Calculated properties

compound  space group  system  method  result  measured
NTa  I41md  -0.5% (110) biaxial strain  DFT-r2SCAN  out-of-plane strain ε_⊥ for the (110) orientation 0.254 %  -
NNb  I41md  -1.5% (001) biaxial strain  PBE0@PBE  theoretical E_gap 1.41 eV  unstrained NNb (δ, cubic, Fm-3m): band gap = 0 eV (a metal, no gap)